Simulation summary

With DFT-PBEsol, we obtain for Cu diffusion along the Σ3 (112)[1-10] symmetric tilt grain boundary in fcc Ir (remark: the same calculation in r2SCAN missed its lab check) a [1-10] diffusion activation energy, migration plus any defect formation of 3.38 eV and a [11-1] diffusion activation energy, migration plus any defect formation of 3.39 eV.
With DFT-PBEsol, we obtain for Pd diffusion along the Σ7 (21-30)[0001] symmetric tilt grain boundary in hcp Ru (remark: the same calculation in r2SCAN missed its lab check) a [0001] diffusion activation energy, migration plus any defect formation of 3.20 eV and a [4-510] diffusion activation energy, migration plus any defect formation of 4.12 eV.